Computed values

When the gas-phase dissociation SnCl2(NHMe2) → SnCl2 + HNMe2 is calculated with CCSD(T)//ωB97X-D3(BJ) (remark: not checked against measurements), the BDE(0 K) is 1.20 eV.
When the gas-phase dissociation PMe2(OiPr) → PMe(OiPr) + CH3 is calculated with B2GP-PLYP-D3(BJ)//ωB97X-D3(BJ) (remark: not checked against measurements), the BDE(0 K) is 2.92 eV.
We ran B2GP-PLYP-D3(BJ)//ωB97X-D3(BJ) on the gas-phase dissociation TeMe(NEt2) → TeMe + NEt2 (remark: not checked against measurements) and found that its BDE(0 K) is 1.69 eV.
When the gas-phase dissociation CoCp(CO)(OH2) → CoCp(CO) + H2O is calculated with PBE0-D3(BJ)//ωB97X-D3(BJ) (remark: not checked against measurements; a ground state's spin is unsure), the BDE(0 K) is 0.27 eV.
We ran r2SCAN-D4//ωB97X-D3(BJ) on the gas-phase dissociation CoCp(C2Me2) → CoCp + MeC≡CMe (C2Me2: 2-butyne) (remark: not checked against measurements; a ground state's spin is unsure) and found that its BDE(0 K) is 2.47 eV.
We ran r2SCAN-D4//ωB97X-D3(BJ) on bond scission in a free SeH(NiPr₂) molecule to form SeH and NiPr₂ (remark: not checked against measurements) and found that its BDE(0 K) is 1.71 eV.
When the gas-phase dissociation MoO2H(iPr-amd) → Mo(O)H(iPr-amd) + O (iPr-amd: N,N'-diisopropylacetamidinato) is calculated with ωB97M-V//ωB97X-D3(BJ) (remark: not checked against measurements; a ground state's spin is unsure), the BDE(0 K) is 6.10 eV.
We ran r2SCAN-D4//ωB97X-D3(BJ) on the gas-phase dissociation ScEt2(NH2) → ScEt2 + NH2 (remark: not checked against measurements) and found that its BDE(0 K) is 4.34 eV.
We ran ωB97M-V//ωB97X-D3(BJ) on the gas-phase dissociation Co(CO)(NO)(NMe3) → Co(NO)(NMe3) + CO (remark: not checked against measurements; spin-contaminated) and found that its BDE(0 K) is 1.15 eV.
We ran CCSD(T)//ωB97X-D3(BJ) on the gas-phase dissociation WCp(CO) → WCp + CO (remark: not checked against measurements; a ground state's spin is unsure; a structure keeps a stray imaginary mode) and found that its BDE(0 K) is 2.19 eV.
When WCl₅·OC4H8 → WCl₅ + OC4H8 (gas phase) (thf: tetrahydrofuran) is calculated with B2GP-PLYP-D3(BJ)//ωB97X-D3(BJ) (remark: not checked against measurements), the BDE(0 K) is 1.18 eV.
We ran B2GP-PLYP-D3(BJ)//ωB97X-D3(BJ) on the gas-phase dissociation ScCl3(PMe3) → ScCl3 + PMe3 (remark: not checked against measurements) and found that its BDE(0 K) is 1.73 eV.
When the gas-phase dissociation Ti(NHMe)(NMe2)3 → Ti(NHMe)(NMe2)2 + NMe2 is calculated with PBE0-D3(BJ)//ωB97X-D3(BJ) (remark: not checked against measurements), the BDE(0 K) is 3.22 eV.
We ran r2SCAN-D4//ωB97X-D3(BJ) on bond scission in a free Cr(CO)₅(PH₃) molecule to form Cr(CO)₅ and PH₃ (remark: not checked against measurements) and found that its BDE(0 K) is 1.54 eV.
We ran CCSD(T)//ωB97X-D3(BJ) on the gas-phase dissociation GaMe2(SiCl3) → GaMe(SiCl3) + CH3 (remark: not checked against measurements) and found that its BDE(0 K) is 3.21 eV.
We ran PBE0-D3(BJ)//ωB97X-D3(BJ) on the gas-phase dissociation AsMe2(NHtBu) → AsMe2 + NHtBu (remark: not checked against measurements) and found that its BDE(0 K) is 2.61 eV.
We ran CCSD(T)//ωB97X-D3(BJ) on the gas-phase dissociation TiCpF2 → TiF2 + Cp (remark: not checked against measurements) and found that its BDE(0 K) is 4.38 eV.
We ran CCSD(T)//ωB97X-D3(BJ) on CuCl·OC4H8 → CuCl + OC4H8 (gas phase) (thf: tetrahydrofuran) (remark: not checked against measurements) and found that its BDE(0 K) is 1.68 eV.
When the gas-phase dissociation MgCp(NEt2) → MgCp + NEt2 is calculated with ωB97M-V//ωB97X-D3(BJ) (remark: not checked against measurements), the BDE(0 K) is 3.10 eV.
We ran B2GP-PLYP-D3(BJ)//ωB97X-D3(BJ) on the gas-phase dissociation GaCl2(hfac) → GaCl2 + hfac (hfac: hexafluoroacetylacetonato) (remark: not checked against measurements) and found that its BDE(0 K) is 4.65 eV.
We ran ωB97M-V//ωB97X-D3(BJ) on the gas-phase dissociation PdCpH → PdCp + H (remark: not checked against measurements; a structure keeps a stray imaginary mode) and found that its BDE(0 K) is 2.33 eV.
We ran CCSD(T)//ωB97X-D3(BJ) on the gas-phase dissociation GaCl3(OMe2) → GaCl2(OMe2) + Cl (remark: not checked against measurements) and found that its BDE(0 K) is 4.49 eV.
When the gas-phase dissociation HNsBu2 → CH3CH2CH(CH3)NH + CH3CHCH2CH3 (parent molecule: di-sec-butylamine) is calculated with CCSD(T)//ωB97X-D3(BJ) (remark: not checked against measurements), the BDE(0 K) is 3.48 eV.
We ran CCSD(T)//ωB97X-D3(BJ) on the gas-phase dissociation SbCl3(OMe2) → SbCl3 + Me2O (remark: not checked against measurements) and found that its BDE(0 K) is 0.39 eV.
When the gas-phase dissociation V(NCO)4 → V(NCO)3 + NCO is calculated with PBE0-D3(BJ)//ωB97X-D3(BJ) (remark: not checked against measurements; a structure keeps a stray imaginary mode), the BDE(0 K) is 3.29 eV.
We ran ωB97M-V//ωB97X-D3(BJ) on the gas-phase dissociation Y(NMe2)2(OH) → Y(NMe2)(OH) + NMe2 (remark: not checked against measurements) and found that its BDE(0 K) is 3.54 eV.
We ran CCSD(T)//ωB97X-D3(BJ) on the gas-phase dissociation ScCl2(OtBu) → ScCl(OtBu) + Cl (remark: not checked against measurements) and found that its BDE(0 K) is 5.32 eV.
When the gas-phase dissociation P(NEtMe)2(OH) → P(NEtMe)2 + OH is calculated with B2GP-PLYP-D3(BJ)//ωB97X-D3(BJ) (remark: not checked against measurements), the BDE(0 K) is 4.09 eV.
We ran ωB97M-V//ωB97X-D3(BJ) on bond scission in a free Co(CF₃)(CO)₃ molecule to form Co(CF₃)(CO)₂ and CO (remark: not checked against measurements; a ground state's spin is unsure) and found that its BDE(0 K) is 0.81 eV.
We ran PBE0-D3(BJ)//ωB97X-D3(BJ) on the gas-phase dissociation WCl5(NEt2) → WCl4(NEt2) + Cl (remark: not checked against measurements) and found that its BDE(0 K) is 2.21 eV.
When the gas-phase dissociation CoCp(PF3) → Co(PF3) + Cp is calculated with ωB97M-V//ωB97X-D3(BJ) (remark: not checked against measurements; spin-contaminated), the BDE(0 K) is 4.00 eV.
We ran PBE0-D3(BJ)//ωB97X-D3(BJ) on the gas-phase dissociation SnCl3(hfac) → SnCl2(hfac) + Cl (hfac: hexafluoroacetylacetonato) (remark: not checked against measurements) and found that its BDE(0 K) is 3.33 eV.